Calculated properties

compound; space group; functional; result
NbSbS2; P6_3/mmc, no. 194; vdW-DF-cx; "density 5.65 g/cm³; energy above competing phases 11 meV/atom; states at Fermi level 0.21 per eV per atom"
ScMo2Zn5C2; R-3m; r2SCAN+rVV10; volume 13.8 Å³ per atom